Task: estimate the DFT (PBE) result for an Al3 Pt2(10-10) slab (P-3m1) (7.3 Å thin film) (remark: doubtful: it includes the strain energy of another functional's geometry).
Answer: surface energy 1.79 J/m²

Task: estimate the DFT (PBEsol) result for a neutral vacant Cu site (4-fold site) in Ba2 Cu3 Lu1 O6 (P4/mmm) (48-atom supercell).
Answer: density of states within about 0.4 eV of the Fermi level 0.419 states/eV per atom